crystal & symmetry & method & remark & result \\
\hline
ordered NaCaAs0.5P0.5 & P-4m2 & r2SCAN meta-GGA & doubtful & directional harmonic mean hole mass ⟨1/mh*⟩⁻¹ 2.399 m₀ \\
CsZnAs & P6_3/mmc & r2SCAN meta-GGA & - & directional harmonic mean hole mass ⟨1/mh*⟩⁻¹ 0.131 m₀ \\
YScLu4Ta2O14 & C2/m & r2SCAN+D3(BJ) & - & directional harmonic mean hole mass ⟨1/mh*⟩⁻¹ 1.708 m₀ \\
Ba4Sr2Te5S & Cm & TM & - & directional harmonic mean hole mass ⟨1/mh*⟩⁻¹ 0.454 m₀ \\
ordered ZnS0.25Se0.25Te0.5 & Cm & r2SCAN+SOC & - & directional harmonic mean hole mass ⟨1/mh*⟩⁻¹ 0.218 m₀ \\
AuAlSe2 & P4_2/m & DFT (PBEsol) & - & directional harmonic mean hole mass ⟨1/mh*⟩⁻¹ 0.585 m₀; VRH shear modulus G 6.98 GPa; E_VRH 18.00 GPa; C11 17.14 GPa; C12 9.67 GPa \\
BiSc3In2N6 & P3m1 & DFT (PBEsol) & - & directional harmonic mean hole mass ⟨1/mh*⟩⁻¹ 0.559 m₀ \\
Hg3Zn3SeS3Te2 & Cm & r2SCAN+D3(BJ) & - & directional harmonic mean hole mass ⟨1/mh*⟩⁻¹ 0.157 m₀; formation energy referenced to the Cm phases of Hg3Zn3Se4Te2 and Hg3Zn3S4Te2 -0.238 meV/atom \\
AgZnInSe3 & Cm & AK13 & doubtful & directional harmonic mean hole mass ⟨1/mh*⟩⁻¹ 1.027 m₀ \\
Ge2BiInTe5 & Cm & vdW-DF2 & - & directional harmonic mean hole mass ⟨1/mh*⟩⁻¹ 0.312 m₀ \\
MgSc2Te4 & R-3m & r2SCAN+D3(BJ) & - & directional harmonic mean hole mass ⟨1/mh*⟩⁻¹ 0.570 m₀ \\
RbAlSbH & R3m & r2SCAN meta-GGA & - & directional harmonic mean hole mass ⟨1/mh*⟩⁻¹ 0.281 m₀ \\
FrTl2NbSe2S2 & Fmm2 & DFT (PBEsol) & - & directional harmonic mean hole mass ⟨1/mh*⟩⁻¹ 0.485 m₀; VRH shear modulus G 7.39 GPa; E_VRH 19.87 GPa; highest phonon frequency at q = 0 for the cell used in the calculation 435.4 cm⁻¹; formation energy referenced to the I-42m phases of FrTl2NbS4 and FrTl2NbSe4 -15.35 meV/atom; Poisson's ratio from the Hill-averaged bulk and shear moduli 0.345 \\
ZnHfN2 & I4_1/amd & r2SCAN meta-GGA & - & directional harmonic mean hole mass ⟨1/mh*⟩⁻¹ 0.572 m₀ \\
CaPb2Br6 & C2/m & r2SCAN+rVV10 & doubtful & directional harmonic mean hole mass ⟨1/mh*⟩⁻¹ 1.510 m₀ \\
MgCd2HgS2Se2 & Pm & DFT (PBEsol) & doubtful & directional harmonic mean hole mass ⟨1/mh*⟩⁻¹ 0.229 m₀ \\
ordered Mg0.2Cd0.2Zn0.6Se & Imm2 & r2SCAN+rVV10 & - & directional harmonic mean hole mass ⟨1/mh*⟩⁻¹ 0.350 m₀ \\
Cs3BS3 & P6_3/m & r2SCAN meta-GGA & - & directional harmonic mean hole mass ⟨1/mh*⟩⁻¹ 2.868 m₀; highest phonon frequency at q = 0 for the cell used in the calculation 799.4 cm⁻¹ \\
Pt2Te2Cl3F & P1 & r2SCAN+rVV10 & - & directional harmonic mean hole mass ⟨1/mh*⟩⁻¹ 1.148 m₀; VRH shear modulus G 13.41 GPa; E_VRH 34.27 GPa; highest phonon frequency at q = 0 for the cell used in the calculation 350.2 cm⁻¹; Poisson's ratio from the Hill-averaged bulk and shear moduli 0.278 \\
Na2TlInF6 & R3 & MS0 & doubtful & directional harmonic mean hole mass ⟨1/mh*⟩⁻¹ 3.248 m₀ \\
Na3Ba3P2Sb & P-62m & mBEEF & doubtful: the cell isn't fully relaxed & directional harmonic mean hole mass ⟨1/mh*⟩⁻¹ 0.409 m₀ \\
RbIF2 & P63/mmc & DFT (PBEsol) & - & directional harmonic mean hole mass ⟨1/mh*⟩⁻¹ 1.457 m₀; C11 20.93 GPa; C12 10.38 GPa; C13 12.38 GPa; C33 22.91 GPa \\
LiNbPtZn & F-43m & DFT (PBEsol) & - & directional harmonic mean hole mass ⟨1/mh*⟩⁻¹ 0.216 m₀; VRH shear modulus G 76.31 GPa; E_VRH 198.5 GPa; C11 214.7 GPa; C12 142.0 GPa \\
CsAgLi2Sn2S4 & Cm & HSE06 hybrid DFT & doubtful & directional harmonic mean hole mass ⟨1/mh*⟩⁻¹ 1.400 m₀ \\
Sr2MgPbTe4 & P2/m & DFT (PBEsol) & - & directional harmonic mean hole mass ⟨1/mh*⟩⁻¹ 0.921 m₀; VRH shear modulus G 22.29 GPa; E_VRH 56.53 GPa; Poisson's ratio from the Hill-averaged bulk and shear moduli 0.268; aggregate compressional wave velocity VP 3.492 km/s \\
K2NaYI6 & R3 & r2SCAN+SOC & - & directional harmonic mean hole mass ⟨1/mh*⟩⁻¹ 0.855 m₀ \\
BaPdO3 & P6_3/mmc & DFT (PBEsol) & - & directional harmonic mean hole mass ⟨1/mh*⟩⁻¹ 2.917 m₀; highest phonon frequency at q = 0 for the cell used in the calculation 597.8 cm⁻¹ \\
AlNbO4 (aluminum niobate) & P2_12_12 & r2SCAN meta-GGA & - & directional harmonic mean hole mass ⟨1/mh*⟩⁻¹ 1.567 m₀ \\
ScY2LuO6 & P3m1 & r2SCAN meta-GGA & - & directional harmonic mean hole mass ⟨1/mh*⟩⁻¹ 1.000 m₀ \\
MgGa2HfO6 & R3 & AK13 & doubtful & directional harmonic mean hole mass ⟨1/mh*⟩⁻¹ 2.616 m₀ \\
Li2InCl3 & Immm & r2SCAN+SOC & - & directional harmonic mean hole mass ⟨1/mh*⟩⁻¹ 0.754 m₀ \\
NaAsSe3 & C2/m & HLE17 & doubtful & directional harmonic mean hole mass ⟨1/mh*⟩⁻¹ 0.691 m₀ \\